DFT results

formula & space group & case & method & remark & result & experimental value \\
\hline
monoclinic strontium metavanadate & C2/m & (110) face, 13.4 Å thick layer & DFT (LDA) & - & γ$_{surf}$ 0.71 J/m² & - \\
rhombohedral ordered YP$_{0.8}$Sb$_{0.2}$ & R$\bar{3}$m & C$_{\mathrm{P}}$ (site 1 of 2), sublattice concentration 1/12 & DFT-r2SCAN & - & density of states within about 0.4 eV of the Fermi energy 0.162 states/eV per atom & - \\
4H-SiC & P63mc & Mn substituting for Si (site 2 of 2), 1 in 16 & LAK & - & calculated largest energy gap near the Fermi level 0.657 eV; calculated E$_{gap}$ (HOMO-LUMO) 0.000 eV & undoped SiC (4H, P63mc): band gap = 3.26 eV (below 5 K) \\
indium sulphide & - & Cl$_{\mathrm{S}}$ (site 3 of 3) in a sheet, sublattice concentration 1/12 & DFT-HSE06 & - & calculated largest energy gap near the Fermi level 2.441 eV; calculated E$_{gap}$ (HOMO-LUMO) 0.000 eV & - \\
TiW & Cmme & (110) surface, 5.1 Å film & BEEF-vdW & doubtful: it includes the strain energy of another functional's geometry & γ$_{surf}$ 2.76 J/m² & - \\
triclinic In$_3$N$_2$P & P1 & - & DFT-r2SCAN & - & unit-cell parameter a 3.729 angstrom; length of lattice vector b 6.137 angstrom; unit-cell parameter c 9.938 angstrom & - \\
tetragonal ZnHg$_2$Te$_3$ & I$\bar{4}$m2 & (100) face, 11.2 Å thick layer & DFT-r2SCAN & - & EA 4.18 eV & - \\
tetragonal GaCuSiSe$_4$ & I$\bar{4}$ & Cd$_{\mathrm{Ga}}$, sublattice concentration 1/5 & DFT-HSE06 & doubtful: it includes the strain energy of another functional's geometry & ΔE$_{sub}$ 1.43 eV & - \\
benitoite-type BaSi$_4$O$_9$ & - & - & DFT-HSE06 & - & enthalpy of formation -2.98 eV atom⁻¹ & - \\
tetragonal Au$_2$Ni$_4$Mn$_2$N & I4/mmm & - & DFT (LDA) & not the ground state; doubtful: it includes the strain energy of another functional's geometry & enthalpy of formation -0.06 eV atom⁻¹ & - \\
MnCo2Ga3 & P4/mmm & - & DFT-PBEsol & - & incompressibility 176 GPa & - \\
Zr4Ag & I4/m & (110) surface, 15.1 Å film & DFT-r2SCAN & - & γ$_{surf}$ 2.24 J/m² & - \\
Ca5In & P4/mmm & - & DFT-r2SCAN & - & unit-cell parameter a 3.871 angstrom; unit-cell parameter c 15.26 angstrom & - \\
triclinic Hg$_4$Mg$_2$SeS$_5$ & P1 & - & DFT-PBEsol & - & conduction-band effective mass 0.05 m₀ & - \\
TaNbW2 & F-43m & - & DFT (LDA) & - & Voigt-Reuss-Hill Poisson ratio ν$_{VRH}$ 0.349 & - \\
orthorhombic In$_3$P$_2$As & Pmn2$_1$ & (100) face, 4.2 Å thick layer & TASK & - & EA 2.87 eV & - \\
tetragonal Pt$_2$FeTi & I4/mmm & - & DFT-PBEsol & - & magnetic moment per atom 0.60 Bohr magnetons per atom & - \\
orthorhombic CoHfSi & Pnma & - & AM05 & - & density of states within about 0.4 eV of the Fermi energy 0.678 states/eV per atom & - \\
monoclinic CdCu$_2$GeSe$_3$Te & Cm & - & HISS & - & calculated E$_{gap}$ (HOMO-LUMO) 1.140 eV & - \\
trigonal Rh$_3$ZrY$_2$ & P$\bar{3}$m1 & - & DFT-PBEsol & - & incompressibility 134 GPa & - \\
MoPd5 & Cmmm & - & MEAM (force field) & - & incompressibility 213 GPa & - \\
tetragonal AuMoZr$_2$ & P4/mmm & (110) face, 9.6 Å thick layer & SCAN+rVV10 & - & work function Φ 4.26 eV & - \\
tetragonal Ra$_2$TeH$_2$ & I4/mmm & - & DFT-r2SCAN & - & volume per atom 29.6 Å^3/atom & - \\
trigonal ordered PdSe$_{1.5}$S$_{0.5}$ & P$\bar{3}$m1 & - & HSE06+D3(BJ) & - & volume per atom 18.0 Å^3/atom & - \\
monoclinic Sb$_4$As$_2$Se$_2$S & C2/m & - & HLE17 & - & density of states within about 0.4 eV of the Fermi energy 0.121 states/eV per atom & - \\
Ti4Fe & I4/m & (100) surface, 10.6 Å film & DFT-r2SCAN & - & density of states within about 0.2 eV of the Fermi energy 1.164 states/eV per atom & - \\
trigonal Hf$_5$Si$_3$ & P$\bar{3}$1m & - & MGGAC & - & density of states within about 0.4 eV of the Fermi energy 0.443 states/eV per atom & - \\
tetragonal RuRb$_2$Cl$_5$Br & I4mm & (100) face, 7.0 Å thick layer & DFT-r2SCAN & - & EA 5.69 eV & - \\
LaCuZr2N4 & P21/m & Pb substituting for Cu, 1 in 4 & DFT-PBEsol & - & ΔE$_{sub}$ 4.24 eV & - \\
cubic Cu$_3$AsS$_4$ & P$\bar{4}$3m & Si$_{\mathrm{Cu}}$, sublattice concentration 1/12 & DFT (LDA) & - & density of states within about 0.4 eV of the Fermi energy 0.383 states/eV per atom & - \\
rhombohedral perovskite NiLaO$_3$ & - & Al$_{\mathrm{Ni}}$, sublattice concentration 1/8 & DFT-r2SCAN & doubtful: the cells may be in different spin or electronic states, so their differences needn't come from the stated change & unit-cell parameter a 5.449 angstrom; unit-cell parameter c 13.10 angstrom; average bond length at the dopant site (6 nearest neighbors) 1.905 angstrom; ΔV$_{atom}$/V$_{atom}$ 0.946 % & - \\
rhombohedral Ga$_4$NiPd$_3$ & R3 & Zn$_{\mathrm{Ga}}$ (next to 6 Ga, 1 Ni and 6 Pd), 25% Zn-doped & r2SCAN+rVV10 & - & density of states within about 0.4 eV of the Fermi energy 0.406 states/eV per atom & - \\